Computed values

According to r²SCAN ΔSCF on r²SCAN+rVV10 geometries, a surface Rh atom (bonded to 9 Rh, and to Co of the adsorbate; level with the adsorbate-free surface's top heavy atom) beside reacted Co(CO)3(NO) (split into C2CoNO3 (on Rh) and CO (on Rh)) on bare Rh(111) (coverage 1.01 per nm²) (remark: its lab check passed, but had no case like this; other products may be lower) has a core-level Rh 3d5/2 binding energy (from the Fermi level, calibrated to one measured line) of 306.85 eV, a core-level Rh 3d5/2 binding-energy shift (relative to the substrate's own line) of -0.37 eV, an initial-state part of the Rh 3d5/2 shift (relative to the substrate's own line) of -0.41 eV and a final-state (screening) part of the Rh 3d5/2 shift (relative to the substrate's own line) of 0.04 eV.